Calculated properties

Within r2SCAN+rVV10, Sr4InN (#63) is found to have a N quadrupolar coupling magnitude of 0.473 MHz and a N NQR frequency ν_NQR (highest line) of 0.458 MHz.
Sc3Ru2In3 (P-62m) was studied in r2SCAN, where its Ru quadrupolar coupling magnitude equals 70.6 MHz, its Ru NQR frequency ν_NQR (highest line) equals 21.2 MHz, its EFG V_zz (In) equals -12.9 ×10²¹ V/m², its In quadrupolar asymmetry parameter η_Q equals 0.88, its In quadrupolar coupling magnitude equals 241 MHz and its In NQR frequency ν_NQR (highest line) equals 37.5 MHz.
CrGeIrO6 (#102) was studied in r2SCAN+U, where its Ge quadrupolar coupling magnitude equals 14.2 MHz and its Ge NQR frequency ν_NQR (highest line) equals 2.32 MHz.
Within r2SCAN, Cu4Zn2Ge (#65) is found to have a Ge quadrupolar coupling magnitude of 42.3 MHz and a Ge NQR frequency ν_NQR (highest line) of 6.60 MHz.
Ba2Ag4Sb3As (P-4m2) was studied in r2SCAN+rVV10, where its As quadrupolar coupling magnitude equals 157 MHz and its As NQR frequency ν_NQR (highest line) equals 78.7 MHz.
sodalite-type Ca4Al6WO16 (#217) was studied in r2SCAN, where its Al quadrupolar coupling magnitude equals 4.26 MHz, its Al NQR frequency ν_NQR (highest line) equals 1.28 MHz and its EFG V_zz (W) equals 0.00 ×10²¹ V/m².
Zr3NiPd2Zn3 (#189) was studied in r2SCAN, where its Ni quadrupolar coupling magnitude equals 1.57 MHz, its Ni NQR frequency ν_NQR (highest line) equals 0.786 MHz, its EFG V_zz (Pd) equals 11.7 ×10²¹ V/m², its Pd quadrupolar asymmetry parameter η_Q equals 0.00, its Pd quadrupolar coupling magnitude equals 186 MHz and its Pd NQR frequency ν_NQR (highest line) equals 55.9 MHz.
Within r2SCAN, Sr2LaIrO6 (P21/c) is found to have a La quadrupolar coupling magnitude of 13.3 MHz and a La NQR frequency ν_NQR (highest line) of 2.78 MHz.
Sr2NiUO6 (#14) was studied in r2SCAN+U, where its Ni quadrupolar coupling magnitude equals 0.605 MHz and its Ni NQR frequency ν_NQR (highest line) equals 0.346 MHz.
Within r2SCAN+U, CoCrWO6 (#102) is found to have a Cr quadrupolar coupling magnitude of 1.52 MHz, a Cr NQR frequency ν_NQR (highest line) of 0.843 MHz, an EFG V_zz (W) of -11.2 ×10²¹ V/m² and a W quadrupolar asymmetry parameter η_Q of 0.36.
Within r2SCAN, ScZrPtGa (#38) is found to have a Zr quadrupolar coupling magnitude of 18.6 MHz, a Zr NQR frequency ν_NQR (highest line) of 5.58 MHz, an EFG V_zz (Ga) of 4.69 ×10²¹ V/m², a Ga quadrupolar asymmetry parameter η_Q of 0.13, a Ga quadrupolar coupling magnitude of 19.4 MHz and a Ga NQR frequency ν_NQR (highest line) of 9.72 MHz.
Within r2SCAN, BaAl2Si2O8 (#164) is found to have an Al quadrupolar coupling magnitude of 2.50 MHz, an Al NQR frequency ν_NQR (highest line) of 0.751 MHz, an EFG V_zz (Si) of -0.71 ×10²¹ V/m² and a Si quadrupolar asymmetry parameter η_Q of 0.00.
Within r2SCAN+rVV10, C8H4BrNO3 (Pna21) is found to have a Br quadrupolar coupling magnitude of 567 MHz and a Br NQR frequency ν_NQR (highest line) of 284 MHz.
Within r2SCAN, CaPd2Al (Pmmn) is found to have a Pd quadrupolar coupling magnitude of 128 MHz, a Pd NQR frequency ν_NQR (highest line) of 36.2 MHz, an EFG V_zz (Al) of 2.63 ×10²¹ V/m², an Al quadrupolar asymmetry parameter η_Q of 0.29, an Al quadrupolar coupling magnitude of 9.33 MHz and an Al NQR frequency ν_NQR (highest line) of 2.75 MHz.
Within r2SCAN+rVV10, La4HfAs5 (I4) is found to have a Hf quadrupolar coupling magnitude of 1634 MHz and a Hf NQR frequency ν_NQR (highest line) of 350 MHz.
Ti2Fe2Rh2InAl (P-4m2) was studied in r2SCAN, where its In quadrupolar coupling magnitude equals 28.1 MHz, its In NQR frequency ν_NQR (highest line) equals 4.68 MHz, its EFG V_zz (Al) equals 0.11 ×10²¹ V/m², its Al quadrupolar asymmetry parameter η_Q equals 0.00, its Al quadrupolar coupling magnitude equals 0.403 MHz and its Al NQR frequency ν_NQR (highest line) equals 0.121 MHz.